DFT results

Within r²SCAN+rVV10 with HSE06 band edges, a film of Sc₂C (011̄1) (P3̄m1) on AgCd₂GaS₄ (100) (Pmn2₁) (remark: this method failed a lab check: a barrier's change between two metals on one substrate) is found to have an n-SBH of 0.00 eV and a p-SBH of 2.23 eV.
Within r²SCAN+rVV10 with HSE06 band edges, Fm-3m Au(100) on Pca21 CoAsS(010) (remark: this method failed a lab check: a barrier's change between two metals on one substrate) is found to have an n-SBH of 0.80 eV and a p-SBH of 0.99 eV.
Within r²SCAN with HSE06 band edges, Mo₅Si₃/Si (111), with Ge segregated at the interface (remark: this method failed its lab check) is found to have an n-SBH of 0.59 eV and a p-SBH of 0.53 eV.
Within r²SCAN+rVV10 with HSE06 band edges, a film of Ta₂Se (001) (P4/nmm) on AlSb (110) (F4̄3m) (remark: this method failed a lab check: a barrier's change between two metals on one substrate) is found to have an n-SBH of 0.62 eV and a p-SBH of 0.93 eV.
MgEr/α-Ga₂O₃ (0001) was studied in r²SCAN with HSE06 band edges (remark: this method failed its lab check; 4f levels left out), where its n-SBH equals -0.76 eV and its p-SBH equals 5.39 eV.
Within r²SCAN+rVV10 with HSE06 band edges, a film of Y₅Ge₃ (101̄0) (P6₃/mcm) on AlF₃ (112̄0) (R3̄c) (remark: this method failed a lab check: a barrier's change between two metals on one substrate) is found to have an n-SBH of 2.42 eV and a p-SBH of 8.32 eV.
Within r²SCAN with HSE06 band edges, Zr₅Pb₃/β-Ga₂O₃ (100) (remark: this method failed its lab check) is found to have an n-SBH of 0.23 eV and a p-SBH of 3.95 eV.
Fm-3m HfN(100) on P-6m2 GaSe(0001) was studied in r²SCAN+rVV10 with HSE06 band edges (remark: this method failed a lab check: a barrier's change between two metals on one substrate), where its n-SBH equals 0.58 eV and its p-SBH equals 1.20 eV.
Al₀.₉B₀.₁O₀.₆N₀.₆ on a GaN substrate was studied in r²SCAN with hybrid band edges (remark: a learned potential made the glass; this method failed a lab check: barrier for electrons), where its conduction band offset (Al₀.₉B₀.₁O₀.₆N₀.₆ relative to GaN) equals 1.787 eV.
Within r²SCAN with HSE06 band edges, TiSi₂/Si (111), with Ga segregated at the interface (remark: this method failed its lab check) is found to have an n-SBH of 0.56 eV and a p-SBH of 0.56 eV.
Ag (111) deposited on LaPO₄ (001) was studied in r²SCAN+rVV10 with HSE06 band edges, where its n-SBH equals 3.24 eV.
ScPd/AlN (0001̄) was studied in r²SCAN with HSE06 band edges (remark: this method failed its lab check), where its n-SBH equals 2.19 eV and its p-SBH equals 3.42 eV.
Within r²SCAN+rVV10 with HSE06 band edges, a film of VIr₃ (110) (Pm3̄m) on CdSe (110) (F4̄3m) (remark: this method failed a lab check: a barrier's change between two metals on one substrate) is found to have an n-SBH of -0.21 eV and a p-SBH of 1.60 eV.
Within r²SCAN with hybrid band edges, amorphous La0.9Y0.1O1.5 on Si (remark: a learned potential made the glass; this method failed its lab check) is found to have a conduction band offset (La₀.₉Y₀.₁O₁.₅ relative to Si) of 1.747 eV and a valence band offset (Si relative to La₀.₉Y₀.₁O₁.₅) of 2.261 eV.
Within r²SCAN+rVV10 with HSE06 band edges, a film of NbN (100) (Fm3̄m) on GaAs (110) (F4̄3m) (remark: this method failed a lab check: a barrier's change between two metals on one substrate) is found to have an n-SBH of 0.98 eV and a p-SBH of 0.33 eV. Experimentally, NbN on GaAs has a Schottky barrier for electrons of 0.73 eV (n-type, after 800 C 10 s anneal, I-V).
Within r²SCAN with HSE06 band edges, ScIn₃/ZnO (101̄0) (remark: this method failed its lab check) is found to have an n-SBH of -0.18 eV and a p-SBH of 2.67 eV.
Within r²SCAN+rVV10 with HSE06 band edges, Fm-3m Ni(111) on P-4m2 InGaSb2(100) [zincblende (110)] (remark: this method failed a lab check: a barrier's change between two metals on one substrate) is found to have an n-SBH of -0.10 eV and a p-SBH of 0.21 eV.
ScZn/AlN (0001̄) was studied in r²SCAN with HSE06 band edges (remark: this method failed its lab check), where its n-SBH equals 1.65 eV and its p-SBH equals 3.96 eV.
Within r²SCAN+rVV10 with HSE06 band edges, C2/m Ta2Te3(20-1) on Cm AlGa3N4(010) [wurtzite (11-20)] (remark: this method failed a lab check: a barrier's change between two metals on one substrate) is found to have an n-SBH of 2.16 eV and a p-SBH of 1.57 eV.
a film of NiSi₂ (111) (Fm3̄m) on InGaO₃ (0001) (P6₃/mmc) was studied in r²SCAN+rVV10 with HSE06 band edges (remark: this method failed a lab check: a barrier's change between two metals on one substrate), where its n-SBH equals -0.31 eV and its p-SBH equals 3.61 eV.
TiB on α-Ga2O3(11-20) was studied in r²SCAN with HSE06 band edges (remark: this method failed its lab check), where its n-SBH equals -0.18 eV and its p-SBH equals 4.81 eV.
LaS on Si(110) was studied in r²SCAN with HSE06 band edges (remark: this method failed its lab check), where its n-SBH equals 0.84 eV and its p-SBH equals 0.28 eV.
Within r²SCAN with HSE06 band edges, ScIn₃/GaN (0001) (remark: this method failed its lab check) is found to have an n-SBH of 0.13 eV and a p-SBH of 3.02 eV.
Within r²SCAN with HSE06 band edges, Nb₃Ga₂/ZnO (0001) (remark: this method failed its lab check) is found to have an n-SBH of -0.41 eV and a p-SBH of 2.91 eV.